Calculated properties

Q: What does GFN1-xTB (tight binding) give for HfGeSi₄N₈ in I4̄ (-4.5% biaxial strain parallel to (001))?
A: The strain energy per atom is 29.47 meV per atom and the mean in-plane normal stress in the tension-positive convention is -9.392 GPa.

Q: What does MACE-MPA-0 (machine-learned potential) give for Pb₂Si in Imm2 (under uniaxial strain of +1.5% in the [100] direction, other dimensions fixed)?
A: The strain energy per atom is 1.164 meV per atom and the uniaxial stress (tension positive) is 0.729 GPa.

Q: What does AIREBO (force field) give for a sheet of C (-1% biaxial strain in its plane)?
A: The strain energy per atom is 7.170 meV per atom and the average in-plane stress (tensile positive) is -4.663 N/m.

Q: What does DFT-PBEsol give for NbP in I4₁md (biaxially strained by +1.5% in the (100) plane, cell otherwise fixed)?
A: The strain energy per atom is 9.068 meV per atom and the mean in-plane normal stress in the tension-positive convention is 6.322 GPa.

Q: What does DFT-r2SCAN give for an isolated sheet of ordered In₀.₅Ga₀.₅S (+3% in-plane biaxial strain)?
A: The strain energy per atom is 14.97 meV per atom and the average in-plane stress (tensile positive) is 2.585 N/m.

Task: estimate the PET-OMAD-S (machine-learned potential) result for FeNiB₂ in Pmn2₁ (+1% biaxial strain parallel to (001)).
Answer: strain energy per atom 2.226 meV per atom and mean in-plane normal stress in the tension-positive convention 4.563 GPa

Q: What does PET-OMAD-S (machine-learned potential) give for Ti₂HfCN₂ in P3m1 (-1.5% biaxial strain parallel to (112̄0))?
A: The strain energy per atom is 7.615 meV per atom and the mean in-plane normal stress in the tension-positive convention is -8.156 GPa.

Q: What does DFT-PBE give for BiMn₂ScO₆ in R3 (biaxially strained by -2.4% in the (0001) plane, cell otherwise fixed) (remark: doubtful)?
A: The strain energy per atom is 18.30 meV per atom.